Calculated properties

Task: estimate the SevenNet-0 (machine-learned potential) result for an In_Ga center in Ga3O14SbSi2Sr3 (P321) (substitution level 1/6).
Answer: substitutional energy 1.14 eV